wurtzite GaN [P63mc], Na on Ga's site, charge 0, spin 1, about Cs symmetry, nucleus: Ga with 4 N at 1.87 to 1.98 Å, 3.96 Å from the atom with the most spin by DD-PBE0 on HSE06 geometries (remark: the isotropic part lacks core polarization) => Fermi contact term for ⁶⁹Ga -8.63 MHz, axial hyperfine coupling constant b of ⁶⁹Ga (with A∥ = a + 2b) 0.12 MHz
beta-Ga2O3 [C2/m], gallium vacancy neighboring substitutional nitrogen on the oxygen site, charge +3, spin 1/2, on the Ga site with 4 O at a mean 1.84 Å and the O site with 3 Ga at a mean 1.91 Å, about Cs symmetry, nucleus: Ga with 5 O at 1.89 to 2.04 Å, 3.22 Å from the atom with the most spin by DFT-HSE06 (remark: the isotropic part lacks core polarization) => Fermi contact term for ⁶⁹Ga 10.3 MHz, axial hyperfine coupling constant b of ⁶⁹Ga (with A∥ = a + 2b) 1.51 MHz
monoclinic InGaZnO4 (indium gallium zinc oxide) [P2/m], substitutional nitrogen on the oxygen site neighboring substitutional nitrogen on the oxygen site, Ga and Zn ordered in rows, charge +3, spin 1/2, on the O site with 2 Ga and 2 Zn at a mean 1.99 Å and the O site with 1 Ga and 3 In at a mean 2.15 Å, about Cs symmetry, nucleus: Ga with 3 O at 1.80 to 1.83 Å and 1 N at 1.98 Å, 2.47 Å from the atom with the most spin by DFT-HSE06 (remark: the isotropic part lacks core polarization) => Fermi contact term for ⁶⁹Ga 296 MHz, axial hyperfine coupling constant b of ⁶⁹Ga (with A∥ = a + 2b) 26.8 MHz
GaP (gallium phosphide), phosphorus interstitial, charge 0, spin 1/2, about Cs symmetry, nucleus: Ga with 4 P at 2.36 to 2.37 Å, 5.42 Å from the atom with the most spin, mean of 2 alike by DFT-HSE06 (remark: the isotropic part lacks core polarization) => Fermi contact term for ⁶⁹Ga 23.7 MHz, axial hyperfine coupling constant b of ⁶⁹Ga (with A∥ = a + 2b) 2.98 MHz
GaAs (gallium arsenide), gallium vacancy neighboring substitutional oxygen on the arsenic site, charge -1, spin 1/2, about Cs symmetry, nucleus: Ga with 4 As at 2.44 to 2.47 Å, 2.44 Å from the atom with the most spin, mean of 2 alike by r2SCAN on HSE06 geometries (remark: the isotropic part lacks core polarization; in a test radical the isotropic part was over 25% off the all-electron value) => Fermi contact term for ⁶⁹Ga -25.0 MHz, axial hyperfine coupling constant b of ⁶⁹Ga (with A∥ = a + 2b) 1.56 MHz